LaLuO3 with the perovskite structure (stress-free, space group Pnma, pseudocubic axes a ≤ b ≤ c, single domain at 0 K and fixed strain) was studied in LDA (remark: not checked against measurements), where its permittivity between fields of ±1 MV/cm (along a) equals 33.9, its polarization induced by 1 MV/cm (along a) equals 2.92 μC/cm² and its energy density stored at 1 MV/cm (along a) equals 1.47 J/cm³.

Within PBEsol, perovskite BaTiO3 ((001) film at +2% biaxial strain, space group Amm2, pseudocubic axes a ≤ b, single domain at 0 K and fixed strain) (remark: the same calculation in r2SCAN+rVV10 missed its lab check; the cell is polar, so this may be a frozen ferroelectric's response) is found to have a permittivity between fields of ±1 MV/cm (normal to the film) of 113, a polarization induced by 1 MV/cm (normal to the film) of 9.87 μC/cm² and an energy density stored at 1 MV/cm (normal to the film) of 4.45 J/cm³.

perovskite SrTiO3 with 1 Hf for Ti in 4 formula units ((111) film at 0% biaxial strain, space group P1, pseudocubic axes a ≤ b ≤ c, single domain at 0 K and fixed strain) was studied in LDA (remark: the same calculation in r2SCAN+rVV10 missed its lab check; for one orientation of the dopants; the cell is polar, so this may be a frozen ferroelectric's response; omits the quantum motion that keeps real SrTiO3 non-polar), where its permittivity between fields of ±1 MV/cm (normal to the film) equals 137, its polarization induced by 1 MV/cm (normal to the film, in the stiffer sense) equals 8.70 μC/cm² and its energy density stored at 1 MV/cm (normal to the film, in the stiffer sense) equals 3.89 J/cm³.

Within PBEsol, Hf-alloyed RP Sr3Ti2O7 (1 Ti → Hf per 2 f.u.) (stress-free, space group C2, the ideal Ruddlesden-Popper cell's axes a ≤ b, single domain at 0 K and fixed strain) (remark: the same calculation in r2SCAN+rVV10 missed its lab check; the cell is polar, so this may be a frozen ferroelectric's response; its symmetry isn't settled) is found to have a permittivity between fields of ±1 MV/cm (along b) of 118, a polarization induced by 1 MV/cm (along b) of 10.36 μC/cm² and an energy density stored at 1 MV/cm (along b) of 3.83 J/cm³.

Within PBEsol, rutile TiO2 with 2 La for Ti and 2 F for O in 8 formula units (lowest arrangement found, stress-free, space group P1, the ideal rutile cell's axes a ≤ b, single domain at 0 K and fixed strain) (remark: the same calculation in r2SCAN+rVV10 missed its lab check; the rutile cell is partly reconstructed; undoped rutile TiO2 comes out much too soft) is found to have a permittivity between fields of ±1 MV/cm (along c) of 46.3, a polarization induced by 1 MV/cm (along c, in the stiffer sense) of 3.96 μC/cm², an energy density stored at 1 MV/cm (along c, in the stiffer sense) of 1.97 J/cm³, a polarization induced by 1 MV/cm (along c, in the softer sense) of 4.06 μC/cm² and an energy density stored at 1 MV/cm (along c, in the softer sense) of 2.04 J/cm³.

rutile TiO2 with 1 Mg for Ti and 2 interstitial H in 8 formula units (lowest arrangement found, stress-free, space group Cm, the ideal rutile cell's axes a ≤ b, single domain at 0 K and fixed strain) was studied in PBEsol (remark: the same calculation in r2SCAN+rVV10 missed its lab check; undoped rutile TiO2 comes out much too soft), where its permittivity between fields of ±1 MV/cm (along c) equals 101, its polarization induced by 1 MV/cm (along c) equals 8.87 μC/cm² and its energy density stored at 1 MV/cm (along c) equals 4.39 J/cm³.

rutile TiO2 codoped with 1 Al_Ti and 1 Ta_Ti per 8 f.u. (lowest arrangement found, (001) film at 0% biaxial strain, space group Cm, the ideal rutile cell's axes a ≤ b, single domain at 0 K and fixed strain) was studied in LDA (remark: the same calculation in r2SCAN+rVV10 missed its lab check; the cell is polar, so this may be a frozen ferroelectric's response; undoped rutile TiO2 comes out much too soft), where its permittivity between fields of ±1 MV/cm (normal to the film) equals 92.3, its polarization induced by 1 MV/cm (normal to the film, in the stiffer sense) equals 8.08 μC/cm² and its energy density stored at 1 MV/cm (normal to the film, in the stiffer sense) equals 4.03 J/cm³.

perovskite CaTiO3 with 1 Ca for Ti and 1 O vacancy in 8 formula units (lowest arrangement found, stress-free, space group P1, pseudocubic axes a ≤ b ≤ c, single domain at 0 K and fixed strain) was studied in r2SCAN+rVV10 with PBEsol's Born charges and ε∞ (remark: this method missed its lab check; the cell is polar, so this may be a frozen ferroelectric's response; r2SCAN+rVV10 overestimates undoped CaTiO3's permittivity), where its permittivity between fields of ±1 MV/cm (along a) equals 125, its polarization induced by 1 MV/cm (along a, in the stiffer sense) equals 8.78 μC/cm², its energy density stored at 1 MV/cm (along a, in the stiffer sense) equals 3.86 J/cm³, its polarization induced by 1 MV/cm (along a, in the softer sense) equals 13.18 μC/cm² and its energy density stored at 1 MV/cm (along a, in the softer sense) equals 6.57 J/cm³.

perovskite-phase BaTiO3 with Zr occupying 5 of the Ti sites in 8 formula units (one quasi-random cell, stress-free, space group Pm, pseudocubic axes a ≤ b ≤ c, single domain at 0 K and fixed strain) was studied in PBEsol (remark: not checked against measurements; functionals give different space groups; the cell is polar, so this may be a frozen ferroelectric's response), where its permittivity between fields of ±1 MV/cm (along a) equals 96.5, its polarization induced by 1 MV/cm (along a) equals 8.46 μC/cm² and its energy density stored at 1 MV/cm (along a) equals 3.93 J/cm³.

anatase TiO2 co-doped with 2 Ga and 2 Ta on Ti sites per 8 formula units (lowest arrangement found, stress-free, space group C2/m, the ideal anatase cell's axes a ≤ b, single domain at 0 K and fixed strain) was studied in r2SCAN+rVV10 with PBEsol's Born charges and ε∞ (remark: this method missed its lab check), where its permittivity between fields of ±1 MV/cm (along a) equals 36.2, its polarization induced by 1 MV/cm (along a) equals 3.12 μC/cm² and its energy density stored at 1 MV/cm (along a) equals 1.55 J/cm³.

Within PBEsol, layered perovskite Sr4Ti3O10 (Ruddlesden-Popper) with 1 Al and 1 Nb in place of Ti for every 2 formula units (lowest arrangement found, stress-free, space group Cmmm, the ideal Ruddlesden-Popper cell's axes a ≤ b, single domain at 0 K and fixed strain) (remark: the same calculation in r2SCAN+rVV10 missed its lab check; its symmetry isn't settled) is found to have a permittivity between fields of ±1 MV/cm (along b) of 88.5, a polarization induced by 1 MV/cm (along b) of 7.75 μC/cm² and an energy density stored at 1 MV/cm (along b) of 3.65 J/cm³.

Within PBEsol, perovskite SrTiO3 with 6 Sn for Ti in 8 formula units (one quasi-random cell, stress-free, space group P21, pseudocubic axes a ≤ b ≤ c, single domain at 0 K and fixed strain) (remark: not checked against measurements; omits the quantum motion that keeps real SrTiO3 non-polar) is found to have a permittivity between fields of ±1 MV/cm (along a) of 25.2, a polarization induced by 1 MV/cm (along a) of 2.15 μC/cm² and an energy density stored at 1 MV/cm (along a) of 1.07 J/cm³.

Within r2SCAN+rVV10 with PBEsol's Born charges and ε∞, a perovskite SrTiO3/SrHfO3 (111) superlattice (2 and 2 cation planes in turn, stress-free, space group Pc, pseudocubic axes a ≤ b ≤ c, single domain at 0 K and fixed strain) (remark: this method missed its lab check; omits the quantum motion that keeps real SrTiO3 non-polar) is found to have a permittivity between fields of ±1 MV/cm (normal to the layers) of 59.2, a polarization induced by 1 MV/cm (normal to the layers, in the stiffer sense) of 5.12 μC/cm², an energy density stored at 1 MV/cm (normal to the layers, in the stiffer sense) of 2.55 J/cm³, a polarization induced by 1 MV/cm (normal to the layers, in the softer sense) of 5.18 μC/cm² and an energy density stored at 1 MV/cm (normal to the layers, in the softer sense) of 2.59 J/cm³.

perovskite BaTiO3 with 3 Sn for Ti in 8 formula units (one quasi-random cell, stress-free, space group Cm, pseudocubic axes a ≤ b ≤ c, single domain at 0 K and fixed strain) was studied in LDA (remark: the same calculation in r2SCAN+rVV10 missed its lab check; the cell is polar, so this may be a frozen ferroelectric's response), where its permittivity between fields of ±1 MV/cm (along a) equals 38.5, its polarization induced by 1 MV/cm (along a, in the stiffer sense) equals 2.86 μC/cm², its energy density stored at 1 MV/cm (along a, in the stiffer sense) equals 1.40 J/cm³, its polarization induced by 1 MV/cm (along a, in the softer sense) equals 3.78 μC/cm² and its energy density stored at 1 MV/cm (along a, in the softer sense) equals 2.08 J/cm³.

Within LDA, TiO2 in the anatase structure with Ti-site substitution of 4 Ge per 8 f.u. (one quasi-random cell, stress-free, space group P2221, the ideal anatase cell's axes a ≤ b, single domain at 0 K and fixed strain) (remark: the same calculation in r2SCAN+rVV10 missed its lab check) is found to have a permittivity between fields of ±1 MV/cm (along b) of 21.5, a polarization induced by 1 MV/cm (along b) of 1.82 μC/cm² and an energy density stored at 1 MV/cm (along b) of 0.91 J/cm³.

a rutile TiO2 supercell (16 formula units) containing 1 oxygen vacancy and 2 Al substituting for Ti (lowest arrangement found, (110) film clamped to the lattice of SnO2, space group P1, the ideal rutile cell's axes a ≤ b, single domain at 0 K and fixed strain) was studied in PBEsol (remark: the same calculation in r2SCAN+rVV10 missed its lab check; the rutile cell can't hold a distortion that may lower it; for one orientation of the dopants; the cell is polar, so this may be a frozen ferroelectric's response; undoped rutile TiO2 comes out much too soft), where its permittivity between fields of ±1 MV/cm (normal to the film) equals 37.4, its polarization induced by 1 MV/cm (normal to the film, in the stiffer sense) equals 3.19 μC/cm² and its energy density stored at 1 MV/cm (normal to the film, in the stiffer sense) equals 1.59 J/cm³.

TiO2 in the anatase structure with Ti-site substitution of 4 Si per 8 f.u. (one quasi-random cell, stress-free, space group P2221, the ideal anatase cell's axes a ≤ b, single domain at 0 K and fixed strain) was studied in LDA (remark: the same calculation in r2SCAN+rVV10 missed its lab check), where its permittivity between fields of ±1 MV/cm (along b) equals 20.7, its polarization induced by 1 MV/cm (along b) equals 1.74 μC/cm² and its energy density stored at 1 MV/cm (along b) equals 0.87 J/cm³.

Within PBEsol, a rutile TiO2 supercell (8 formula units) containing 1 oxygen vacancy and 2 La substituting for Ti (lowest arrangement found, (110) film at 0% biaxial strain, space group P1, the ideal rutile cell's axes a ≤ b, single domain at 0 K and fixed strain) (remark: the same calculation in r2SCAN+rVV10 missed its lab check; the rutile cell is partly reconstructed; for one orientation of the dopants; undoped rutile TiO2 comes out much too soft) is found to have a permittivity between fields of ±1 MV/cm (normal to the film) of 13.9, a polarization induced by 1 MV/cm (normal to the film) of 1.14 μC/cm² and an energy density stored at 1 MV/cm (normal to the film) of 0.57 J/cm³.

Within PBEsol, TiO2 in the anatase structure with Ti-site substitution of 1 Hf per 8 f.u. ((001) film at -2% biaxial strain, space group P-42m, the ideal anatase cell's axes a ≤ b, single domain at 0 K and fixed strain) (remark: the same calculation in r2SCAN+rVV10 missed its lab check; its symmetry isn't settled) is found to have a permittivity between fields of ±1 MV/cm (normal to the film) of 26.4, a polarization induced by 1 MV/cm (normal to the film) of 2.25 μC/cm² and an energy density stored at 1 MV/cm (normal to the film) of 1.12 J/cm³.

a rutile TiO2 supercell (16 formula units) containing 1 oxygen vacancy and 2 Dy substituting for Ti (lowest arrangement found, stress-free, space group P1, the ideal rutile cell's axes a ≤ b, single domain at 0 K and fixed strain) was studied in r2SCAN+rVV10 with PBEsol's Born charges and ε∞ (remark: this method missed its lab check; the rutile cell is partly reconstructed; the rutile cell can't hold a distortion that may lower it; the field probably drives it into or near another form; the cell is polar, so this may be a frozen ferroelectric's response; undoped rutile TiO2 comes out much too soft), where its permittivity between fields of ±1 MV/cm (along c) equals 194, its polarization induced by 1 MV/cm (along c, in the stiffer sense) equals 9.30 μC/cm², its energy density stored at 1 MV/cm (along c, in the stiffer sense) equals 4.45 J/cm³, its polarization induced by 1 MV/cm (along c, in the softer sense) equals 24.97 μC/cm² and its energy density stored at 1 MV/cm (along c, in the softer sense) equals 12.79 J/cm³.

Within PBEsol, rock-salt CaO (stress-free, space group Fm-3m, pseudocubic axes a ≤ b ≤ c, single domain at 0 K and fixed strain) (remark: not checked against measurements) is found to have a permittivity between fields of ±1 MV/cm (along c) of 15.7, a polarization induced by 1 MV/cm (along c) of 1.30 μC/cm² and an energy density stored at 1 MV/cm (along c) of 0.65 J/cm³.

a rutile (100) TiO2/HfO2 SL (2 and 2 cation planes in turn, stress-free, space group Pc, the ideal rutile cell's axes, single domain at 0 K and fixed strain) was studied in LDA (remark: the same calculation in r2SCAN+rVV10 missed its lab check; the cell is polar, so this may be a frozen ferroelectric's response; undoped rutile TiO2 comes out much too soft), where its permittivity between fields of ±1 MV/cm (normal to the layers) equals 37.6, its polarization induced by 1 MV/cm (normal to the layers) equals 3.24 μC/cm² and its energy density stored at 1 MV/cm (normal to the layers) equals 1.62 J/cm³.

an anatase TiO2 supercell of 12 formula units with 1 Ti replaced by Ba and 1 O vacancy (lowest arrangement found, stress-free, space group P1, the ideal anatase cell's axes a ≤ b, single domain at 0 K and fixed strain) was studied in LDA (remark: the same calculation in r2SCAN+rVV10 missed its lab check; the anatase cell is partly reconstructed; the cell is polar, so this may be a frozen ferroelectric's response), where its permittivity between fields of ±1 MV/cm (along b) equals 40.7, its polarization induced by 1 MV/cm (along b, in the stiffer sense) equals 3.46 μC/cm², its energy density stored at 1 MV/cm (along b, in the stiffer sense) equals 1.72 J/cm³, its polarization induced by 1 MV/cm (along b, in the softer sense) equals 3.57 μC/cm² and its energy density stored at 1 MV/cm (along b, in the softer sense) equals 1.79 J/cm³.

Within r2SCAN+rVV10 with PBEsol's Born charges and ε∞, rutile-structured TiO2 ((101) film strained 25% of the way to the lattice of WO2, space group P1, the ideal rutile cell's axes, single domain at 0 K and fixed strain) (remark: this method missed its lab check; its symmetry isn't settled; undoped rutile TiO2 comes out much too soft) is found to have a permittivity between fields of ±1 MV/cm (normal to the film) of 317, a polarization induced by 1 MV/cm (normal to the film, in the stiffer sense) of 27.91 μC/cm² and an energy density stored at 1 MV/cm (normal to the film, in the stiffer sense) of 12.21 J/cm³.

TiO2 in the anatase structure with Ti-site substitution of 1 Zr per 8 f.u. ((101) film at -2% biaxial strain, space group Cm, the ideal anatase cell's axes, single domain at 0 K and fixed strain) was studied in r2SCAN+rVV10 with PBEsol's Born charges and ε∞ (remark: this method missed its lab check; the cell is polar, so this may be a frozen ferroelectric's response), where its permittivity between fields of ±1 MV/cm (normal to the film) equals 68.3, its polarization induced by 1 MV/cm (normal to the film, in the stiffer sense) equals 5.36 μC/cm² and its energy density stored at 1 MV/cm (normal to the film, in the stiffer sense) equals 2.63 J/cm³.

Within PBEsol, a rutile TiO2 supercell (12 formula units) containing 1 oxygen vacancy and 2 Nd substituting for Ti (lowest arrangement found, stress-free, space group P1, the ideal rutile cell's axes a ≤ b, single domain at 0 K and fixed strain) (remark: the same calculation in r2SCAN+rVV10 missed its lab check; the rutile cell is partly reconstructed; the rutile cell can't hold a distortion that may lower it; the cell is polar, so this may be a frozen ferroelectric's response; undoped rutile TiO2 comes out much too soft) is found to have a permittivity between fields of ±1 MV/cm (along b) of 56.4, a polarization induced by 1 MV/cm (along b, in the stiffer sense) of 4.86 μC/cm², an energy density stored at 1 MV/cm (along b, in the stiffer sense) of 2.43 J/cm³, a polarization induced by 1 MV/cm (along b, in the softer sense) of 4.95 μC/cm² and an energy density stored at 1 MV/cm (along b, in the softer sense) of 2.48 J/cm³.

rutile-structured TiO2 ((110) film strained 25% of the way to the lattice of RuO2, space group Cmmm, the ideal rutile cell's axes a ≤ b, single domain at 0 K and fixed strain) was studied in LDA (remark: the same calculation in r2SCAN+rVV10 missed its lab check; functionals disagree on whether it's polar; undoped rutile TiO2 comes out much too soft), where its permittivity between fields of ±1 MV/cm (normal to the film) equals 197, its polarization induced by 1 MV/cm (normal to the film) equals 17.35 μC/cm² and its energy density stored at 1 MV/cm (normal to the film) equals 7.38 J/cm³.

Within r2SCAN+rVV10 with PBEsol's Born charges and ε∞, an anatase TiO2 supercell of 16 formula units with 1 Ti replaced by Zn and 1 O vacancy (lowest arrangement found, stress-free, space group Pm, the ideal anatase cell's axes a ≤ b, single domain at 0 K and fixed strain) (remark: this method missed its lab check; the cell is polar, so this may be a frozen ferroelectric's response) is found to have a permittivity between fields of ±1 MV/cm (along b) of 54.5, a polarization induced by 1 MV/cm (along b, in the stiffer sense) of 4.70 μC/cm², an energy density stored at 1 MV/cm (along b, in the stiffer sense) of 2.31 J/cm³, a polarization induced by 1 MV/cm (along b, in the softer sense) of 4.78 μC/cm² and an energy density stored at 1 MV/cm (along b, in the softer sense) of 2.38 J/cm³.

Within PBEsol, rocksalt MgO ((111) film clamped to the lattice of NbN, space group R-3m, pseudocubic axes a ≤ b ≤ c, single domain at 0 K and fixed strain) (remark: not checked against measurements; r2SCAN+rVV10 misses the rise in permittivity seen in real (Be,Mg)O films) is found to have a permittivity between fields of ±1 MV/cm (normal to the film) of 12.6, a polarization induced by 1 MV/cm (normal to the film) of 1.02 μC/cm² and an energy density stored at 1 MV/cm (normal to the film) of 0.51 J/cm³.

Ruddlesden-Popper Ba3Hf2O7 ((001) film at +2% biaxial strain, space group Cmcm, the ideal Ruddlesden-Popper cell's axes a ≤ b, single domain at 0 K and fixed strain) was studied in LDA (remark: not checked against measurements; functionals give different space groups), where its permittivity between fields of ±1 MV/cm (normal to the film) equals 19.8, its polarization induced by 1 MV/cm (normal to the film) equals 1.67 μC/cm² and its energy density stored at 1 MV/cm (normal to the film) equals 0.83 J/cm³.

rutile TiO2 with 4 In for Ti and 2 O vacancies in 8 formula units (lowest arrangement found, stress-free, space group Imma, the ideal rutile cell's axes a ≤ b, single domain at 0 K and fixed strain) was studied in PBEsol (remark: the same calculation in r2SCAN+rVV10 missed its lab check; the rutile cell is probably only metastable; undoped rutile TiO2 comes out much too soft), where its permittivity between fields of ±1 MV/cm (along c) equals 27.0, its polarization induced by 1 MV/cm (along c) equals 2.30 μC/cm² and its energy density stored at 1 MV/cm (along c) equals 1.15 J/cm³.

the 8-formula-unit SrHfO3 perovskite supercell with 1 Mg substituted for Hf and 2 La for Sr (lowest arrangement found, stress-free, space group P1, pseudocubic axes a ≤ b ≤ c, single domain at 0 K and fixed strain) was studied in r2SCAN+rVV10 with PBEsol's Born charges and ε∞ (remark: not checked against measurements), where its permittivity between fields of ±1 MV/cm (along a) equals 26.6, its polarization induced by 1 MV/cm (along a, in the stiffer sense) equals 2.27 μC/cm², its energy density stored at 1 MV/cm (along a, in the stiffer sense) equals 1.12 J/cm³, its polarization induced by 1 MV/cm (along a, in the softer sense) equals 2.27 μC/cm² and its energy density stored at 1 MV/cm (along a, in the softer sense) equals 1.14 J/cm³.